Relaxed structures from a DFT study of an N vacancy near the interface of Al2SiO5 on GaN(0001)

They can include metastable forms and reference structures, such as a clean host or a free molecule. Learned potentials proposed many of the starting structures, and made any amorphous part.

A periodic cell (Al60Ga150H8N149O152Si30, charge -1), relaxed in HSE06:
549
Lattice="11.037 11.47 0 -11.92 11.47 0 0.5053 -0.5656 23.5528" pbc="T T T"
N 4.957 6.281 0.002
N 3.134 12.401 0.041
N 0.443 1.686 0.054
N 2.676 3.959 0.112
N -3.421 5.565 0.063
N -1.204 7.865 0.061
N -4.254 8.614 0.055
N 7.236 8.611 0.079
N 0.986 10.146 0.052
N -10.504 10.164 0.073
N -2.111 10.885 0.084
N 9.385 10.886 0.108
N -8.363 12.415 0.07
N 0.015 13.143 0.071
N 2.239 15.443 0.099
N -3.857 17.031 0.101
N -1.65 19.33 0.092
Ga -3.477 12.207 0.504
Ga 8.014 12.205 0.496
Ga -6.56 12.974 0.515
Ga 4.935 12.969 0.498
Ga 7.111 15.213 0.527
Ga -0.833 3.041 0.583
Ga 1.406 5.303 0.638
Ga -1.621 6.023 0.601
Ga -4.799 6.833 0.628
Ga 3.628 7.539 0.552
Ga -5.642 9.842 0.576
Ga 5.843 9.841 0.58
Ga -8.676 10.57 0.62
Ga 2.81 10.562 0.605
Ga -4.362 15.21 0.563
Ga -7.436 15.985 0.611
Ga 4.053 15.993 0.584
Ga 0.967 16.782 0.645
Ga -2.059 17.49 0.639
Ga 3.182 19.014 0.552
Ga 0.578 8.338 0.662
Ga -2.553 9.093 0.726
Ga -0.343 11.388 0.726
Ga -9.727 13.671 0.749
Ga 1.793 13.67 0.7
Ga -1.246 14.482 0.659
Ga -5.238 18.301 0.654
Ga 0.134 19.823 0.68
Ga -11.817 11.429 0.777
Ga -2.986 20.576 0.76
N -0.896 3.081 2.471
N -7.873 7.567 2.542
N 3.611 7.562 2.545
N -5.639 9.889 2.536
N 5.845 9.884 2.541
N -3.462 12.169 2.485
N 8.027 12.164 2.476
N -6.544 12.921 2.49
N 4.951 12.916 2.478
N -4.335 15.216 2.529
N 7.111 15.233 2.489
N 1.419 5.296 2.584
N -1.682 6.081 2.55
N -4.774 6.823 2.58
N 0.558 8.336 2.593
N -2.542 9.117 2.639
N -8.725 10.62 2.571
N 2.755 10.618 2.563
N -0.351 11.383 2.641
N 1.845 13.664 2.622
N -1.239 14.456 2.603
N -7.44 15.959 2.583
N 4.049 15.975 2.552
N 0.974 16.775 2.593
N -2.104 17.521 2.592
N -5.208 18.287 2.608
N 0.113 19.823 2.606
N 0.107 -0.014 2.696
N 2.215 2.183 2.676
N -2.967 20.6 2.675
Ga 8.429 13.964 3.137
Ga 2.711 3.967 3.247
Ga -0.367 4.803 3.18
Ga -3.448 5.536 3.167
Ga -6.544 6.292 3.174
Ga 4.931 6.279 3.191
Ga 1.878 7.056 3.239
Ga -1.215 7.834 3.231
Ga -4.33 8.601 3.207
Ga 7.162 8.605 3.227
Ga -7.405 9.345 3.189
Ga 4.08 9.338 3.186
Ga 1.001 10.115 3.24
Ga -2.137 10.909 3.228
Ga -5.22 11.665 3.179
Ga 6.281 11.662 3.174
Ga -8.309 12.402 3.222
Ga 3.203 12.395 3.199
Ga -3.02 13.944 3.184
Ga -6.104 14.698 3.179
Ga 5.373 14.705 3.159
Ga 2.297 15.473 3.2
Ga -0.786 16.244 3.226
Ga -3.883 17 3.198
Ga 1.433 18.545 3.247
Ga -10.483 10.146 3.264
Ga 9.382 10.939 3.276
Ga 0.081 13.174 3.256
Ga -1.647 19.302 3.254
Ga 0.369 1.859 3.389
N -0.351 4.807 5.123
N -3.439 5.53 5.125
N -6.53 6.278 5.132
N 4.937 6.257 5.149
N 4.084 9.337 5.149
N -5.176 11.643 5.139
N 6.305 11.644 5.134
N -2.996 13.935 5.139
N 8.43 13.944 5.09
N -6.086 14.691 5.136
N 5.38 14.697 5.117
N 2.683 3.86 5.204
N 1.876 7.037 5.182
N -1.21 7.839 5.175
N -4.311 8.59 5.158
N 7.188 8.603 5.177
N -7.377 9.321 5.15
N -10.436 10.054 5.193
N 0.998 10.111 5.186
N -2.105 10.893 5.173
N 9.491 10.955 5.22
N -8.223 12.348 5.162
N 3.201 12.39 5.157
N 0.101 13.16 5.2
N 2.3 15.447 5.157
N -0.779 16.227 5.171
N -3.872 16.992 5.154
N 1.437 18.508 5.189
N -1.643 19.297 5.197
Ga -0.727 2.913 5.517
Ga -3.886 3.741 5.749
Ga 4.465 4.455 5.782
Ga 1.424 5.224 5.783
Ga -1.669 6.039 5.761
Ga -4.769 6.798 5.759
Ga 6.708 6.798 5.772
Ga -7.828 7.552 5.8
Ga 3.645 7.55 5.798
Ga 0.563 8.323 5.819
Ga -2.547 9.101 5.793
Ga 8.978 9.147 5.808
Ga -5.634 9.86 5.792
Ga 5.845 9.864 5.791
Ga -8.689 10.586 5.828
Ga 2.767 10.607 5.817
Ga -0.337 11.371 5.828
Ga -3.426 12.158 5.798
Ga 8.088 12.167 5.784
Ga -6.509 12.913 5.789
Ga 4.97 12.916 5.77
Ga 1.879 13.667 5.809
Ga -1.231 14.444 5.791
Ga -4.328 15.206 5.775
Ga 4.068 15.97 5.768
Ga 0.993 16.727 5.799
Ga -2.104 17.51 5.787
Ga 0.127 19.791 5.841
Ga -11.57 11.49 5.918
Ga -9.71 13.422 5.897
N -0.731 2.924 7.594
N -3.864 3.723 7.704
N 4.512 4.501 7.733
N 1.448 5.26 7.733
N -1.64 6.022 7.705
N -4.766 6.789 7.713
N 6.709 6.79 7.723
N -7.823 7.548 7.748
N 3.65 7.554 7.744
N -2.538 9.085 7.747
N -5.638 9.858 7.749
N 5.833 9.862 7.745
N -3.41 12.15 7.748
N 8.069 12.142 7.738
N -6.519 12.918 7.741
N 4.95 12.921 7.719
N -1.217 14.438 7.741
N -4.313 15.195 7.729
N 4.071 15.968 7.722
N 1.002 16.728 7.748
N -2.083 17.501 7.731
N 0.575 8.347 7.773
N 8.939 9.083 7.76
N -8.71 10.594 7.805
N 2.756 10.605 7.782
N -0.343 11.365 7.793
N 1.872 13.661 7.779
N 0.141 19.806 7.798
N 2.348 2.19 7.876
N 11.14 11.329 7.888
Ga -2.493 2.465 8.303
Ga -0.318 4.707 8.286
Ga -3.418 5.521 8.288
Ga -1.195 7.806 8.348
Ga -5.189 11.655 8.35
Ga 6.291 11.661 8.334
Ga 5.398 14.705 8.348
Ga -3.864 16.997 8.31
Ga 0.544 1.674 8.387
Ga 2.764 3.993 8.396
Ga -6.523 6.266 8.394
Ga 4.95 6.269 8.394
Ga 1.891 7.04 8.376
Ga -4.312 8.569 8.357
Ga 7.163 8.573 8.355
Ga -7.392 9.31 8.434
Ga 4.078 9.317 8.422
Ga -2.119 10.858 8.421
Ga 9.36 10.853 8.433
Ga -8.253 12.368 8.441
Ga 3.212 12.381 8.401
Ga 0.09 13.157 8.388
Ga -2.978 13.937 8.375
Ga -6.094 14.706 8.368
Ga 2.322 15.461 8.387
Ga -0.761 16.221 8.358
Ga 1.459 18.51 8.394
Ga -1.635 19.289 8.372
Ga -10.464 10.11 8.505
Ga 0.999 10.125 8.462
N -3.397 5.535 10.215
N -3.839 17.008 10.238
N -2.505 2.484 10.288
N -0.304 4.73 10.26
N 1.899 7.044 10.312
N -1.162 7.798 10.286
N -4.323 8.555 10.299
N 7.146 8.558 10.298
N -5.195 11.685 10.274
N 6.279 11.689 10.26
N -2.962 13.953 10.337
N -6.097 14.725 10.318
N 5.386 14.722 10.297
N -0.744 16.214 10.309
N 1.467 18.507 10.328
N -1.6 19.272 10.313
N 0.512 1.684 10.365
N 2.75 4.002 10.372
N 4.946 6.248 10.357
N -7.391 9.279 10.391
N 4.077 9.289 10.376
N -2.159 10.849 10.401
N 9.31 10.842 10.425
N -8.26 12.363 10.413
N 3.208 12.375 10.373
N 0.071 13.153 10.355
N 2.31 15.46 10.357
N 4.51 17.712 10.353
N -10.479 10.15 10.522
N 0.986 10.161 10.479
Ga -3.859 3.776 10.821
Ga -1.633 6.016 10.813
Ga 2.3 2.194 10.876
Ga 1.43 5.287 10.936
Ga -4.747 6.762 10.873
Ga 6.723 6.769 10.884
Ga 0.587 8.311 10.931
Ga -5.618 9.871 10.898
Ga 5.853 9.878 10.887
Ga 8.01 12.186 10.938
Ga -6.5 12.926 10.95
Ga 4.973 12.927 10.927
Ga 1.856 13.661 10.878
Ga -4.315 15.254 10.855
Ga -2.082 17.499 10.851
Ga -0.766 2.995 10.961
Ga 4.504 4.499 11.043
Ga -2.554 9.004 10.991
Ga 8.911 9.005 11.007
Ga -0.425 11.397 11.04
Ga 11.054 11.397 11.039
Ga -3.469 12.176 10.961
Ga -1.211 14.466 10.973
Ga 4.071 15.96 11.032
Ga 1.001 16.754 10.955
Ga 0.155 19.774 10.956
Ga -7.825 7.502 11.11
Ga 3.641 7.509 11.099
Ga -8.644 10.572 11.134
Ga 2.822 10.582 11.102
H -2.431 8.661 12.48
H -2.93 20.062 12.485
O -5.457 10.339 12.609
O 5.996 10.34 12.601
O 2.243 2.09 12.746
O -3.891 3.825 12.674
O -1.676 5.666 12.666
O -4.623 6.399 12.662
O 0.954 8.187 12.745
O 1.799 13.551 12.741
O -4.336 15.292 12.705
O -2.12 17.128 12.697
O -5.072 17.864 12.673
O 1.179 5.455 12.844
O -3.565 12.554 12.832
O 7.908 12.567 12.81
O -6.452 13.287 12.81
O 5.019 13.292 12.789
O 0.546 19.625 12.771
O -0.386 0.38 12.898
O -0.368 3.16 12.874
O 4.17 4.155 12.92
O 3.56 7.071 12.879
O -8.162 10.415 12.903
O 3.29 10.458 12.877
O -0.827 11.84 12.897
O -0.808 14.619 12.881
O 3.72 15.624 12.906
O 0.745 16.911 12.857
O 3.131 18.518 12.887
Al -4.798 13.729 13.422
Al 6.676 13.739 13.399
Al 0.623 1.78 13.503
Al -0.34 4.832 13.475
Al -3.271 5.426 13.473
Al 0.182 13.24 13.508
Al -0.775 16.292 13.484
Al -3.72 16.895 13.498
Al -8.05 13.707 13.601
Al 3.43 13.711 13.592
Al 2.153 6.644 13.776
Al 1.702 18.128 13.773
Al -2.408 11.654 13.88
Al 9.067 11.668 13.861
O -3.327 10.092 14.004
O 8.147 10.104 13.978
Si -5.013 10.071 14.093
Si 6.462 10.08 14.079
Si 0.559 8.815 14.177
Si 0.12 20.28 14.188
Al -5.11 7.033 14.264
Al 6.367 7.039 14.272
Si 4.283 4.761 14.446
O 1.343 10.194 14.449
Si -8.6 10.79 14.386
Si 2.871 10.803 14.374
Si 3.831 16.24 14.432
O -1.419 20.357 14.447
O -0.974 8.877 14.484
O -10.133 10.189 14.454
O -3.336 7.032 14.596
O -5.514 8.638 14.612
O 5.968 8.648 14.609
O -8.458 12.36 14.643
O 3.021 12.371 14.646
O -3.78 18.507 14.604
O 5.558 5.607 14.84
Al -2.637 8.63 14.838
Al 8.839 8.641 14.814
O 5.115 17.072 14.824
O -2.701 4.486 14.85
O -3.172 15.958 14.884
O 2.952 5.503 15.094
O 1.166 7.533 15.065
O -4.791 13.863 15.096
O 6.675 13.883 15.073
O -7.821 14.718 15.136
O 3.652 14.725 15.123
O 2.505 16.978 15.092
O 0.711 18.998 15.084
O 0.787 1.719 15.178
O -5.432 11.17 15.166
O 6.049 11.182 15.153
O 0.346 13.181 15.181
O -0.279 5.259 15.253
O -0.728 16.711 15.26
O 9.272 12.236 15.443
O -2.197 12.223 15.46
O -7.915 10.283 15.848
O 3.564 10.288 15.831
Si -1.706 4.768 16.013
Si -2.153 16.228 16.026
Al 0.11 6.765 16.422
O -2.87 9.231 16.407
O 8.621 9.249 16.384
Al -0.341 18.224 16.436
Al 1.087 0.847 16.571
Al 5.185 11.092 16.637
Al 0.645 12.321 16.582
Si -5.233 13.906 16.588
Si 6.245 13.912 16.57
Al -6.299 11.092 16.651
Al -8.264 13.87 16.743
Al 3.219 13.865 16.725
O -1.374 3.383 16.841
O -6.596 12.985 16.841
O 4.884 12.987 16.826
O -1.779 6.121 16.943
O -10.693 10.601 16.887
O 0.79 10.603 16.885
O -1.821 14.84 16.851
O 1.762 3.519 16.963
Al 2.776 5.041 16.96
Al -2.426 12.823 17.008
Al 9.052 12.816 16.998
O 1.308 14.987 16.962
Al 2.326 16.507 16.953
O -2.21 17.581 16.958
O -5.322 15.354 17.235
O 6.157 15.358 17.222
O -9.211 12.464 17.302
O 2.272 12.465 17.301
O 1.472 6.192 17.413
O -0.299 8.169 17.38
Al -8.812 10.646 17.392
Al 2.672 10.647 17.381
O 1.022 17.653 17.421
O -0.749 19.638 17.379
O -4.132 13.087 17.548
O 7.344 13.088 17.527
Al 0.224 3.251 17.686
O 4.004 3.884 17.746
O 3.898 6.608 17.695
O -4.77 6.775 17.74
O 6.717 6.769 17.746
Al -0.221 14.721 17.7
O 3.558 15.352 17.728
O 3.446 18.08 17.691
Si -3.329 9.7 17.824
Si 8.156 9.701 17.803
O -4.938 10.14 17.771
O 6.546 10.135 17.752
O -0.172 1.398 17.866
O -0.613 12.866 17.88
Si 0.411 9.436 17.963
Si -0.036 20.903 17.964
Al -3.048 6.736 18.216
O -9.446 9.057 18.186
O 2.04 9.061 18.183
O -7.259 10.808 18.213
O 4.229 10.803 18.2
O -2.542 11.185 18.224
O 8.94 11.189 18.205
Al -3.482 18.204 18.225
Al 2.423 7.328 18.447
Si -6.164 6.898 18.52
Si 5.325 6.893 18.528
Al 1.972 18.793 18.451
Al -6.369 15.552 18.607
Al 5.103 15.554 18.589
O -3.027 8.443 18.807
O 8.463 8.447 18.787
O -0.17 4.106 19.143
Al -6.036 10.057 19.219
Al 5.456 10.056 19.21
O -0.221 10.205 19.198
Al 10.315 11.623 19.239
O -0.615 15.578 19.152
O -0.669 21.67 19.198
O -2.647 5.318 19.26
O -6.511 8.306 19.259
O 4.984 8.304 19.265
Al -1.165 11.623 19.252
O -3.086 16.789 19.276
Al -4.391 13.207 19.41
Al 7.079 13.203 19.39
O -2.33 2.552 19.459
O -2.766 14.024 19.479
O 4.921 17.056 19.546
O 5.374 5.586 19.559
O 5.728 14.281 19.63
Si -1.718 4.096 19.651
O -5.736 14.289 19.654
Si -2.158 15.568 19.669
O 6.663 11.541 19.968
O -4.833 11.555 19.985
O 2.083 6.968 20.051
O 1.614 18.437 20.054
O -0.796 0.91 20.881
O -1.24 12.377 20.902
O -6.144 10.02 21.08
O 5.346 10.021 21.074
O 1.41 2.58 21.311
O -1.355 3.826 21.275
O 2.323 4.736 21.324
O -2.096 7.32 21.309
O -10.184 11.105 21.313
O 1.297 11.11 21.318
O 7.194 13.455 21.328
O 0.959 14.053 21.331
O -1.792 15.299 21.297
O 1.866 16.21 21.332
O -2.537 18.776 21.328
O -5.143 7.498 21.36
O 6.347 7.497 21.377
O -8.577 9.037 21.401
O 2.921 9.05 21.382
O -3.462 9.848 21.354
O 8.028 9.839 21.357
O -4.269 13.458 21.359
O -7.322 14.104 21.433
O 4.141 14.095 21.411
Al -2.062 2.152 21.502
Al -5.837 5.881 21.516
Al 5.656 5.879 21.533
O 0.291 6.054 21.46
Si 2.41 6.366 21.505
O 4.046 6.689 21.518
O 0.227 8.667 21.458
Si -4.742 10.799 21.49
Si 6.749 10.793 21.482
Al -2.492 13.626 21.537
Si -5.693 14.414 21.537
Si 5.771 14.408 21.511
O -5.236 15.955 21.515
O 6.22 15.951 21.494
O -0.149 17.52 21.502
Si 1.948 17.843 21.509
O 3.588 18.16 21.511
O -0.227 20.136 21.487
Al 0.46 4.255 21.572
Al -6.892 8.445 21.565
Al 4.601 8.444 21.558
Al 0.012 15.719 21.613
Al -3.565 8.135 21.713
Al 7.923 8.132 21.739
Al 0.822 1.002 21.758
Al 3.035 3.211 21.821
Si 1.514 9.604 21.832
Al 0.38 12.472 21.77
Al 2.59 14.69 21.809
Si -0.608 7.335 21.861
Si -9.977 9.608 21.854
Si -1.056 18.802 21.893
H -2.957 5.018 22.598
H -1.601 10.242 22.62
H 9.928 10.234 22.646
H 3.584 11.836 22.575
H -7.926 11.862 22.606
H -3.392 16.482 22.635
N -4.761 11.136 23.259
N 6.727 11.129 23.252
N -2.047 1.936 23.387
N 2.308 6.534 23.377
N -2.464 13.413 23.435
N -5.62 14.169 23.435
N 5.851 14.165 23.408
N 1.859 18.01 23.387
N 0.206 4.208 23.488
N -6.021 5.724 23.536
N 4.624 8.746 23.513
N -6.863 8.751 23.515
N -0.243 15.654 23.54
